Calculated properties

With r2SCAN meta-GGA, we obtain for B2NP [P3m1] (+3% (10-10) biaxial strain, out-of-plane dimension fixed) an E_strain of 28.10 meV atom⁻¹ and an average of the two in-plane principal stresses (tension taken as positive) of 16.25 GPa.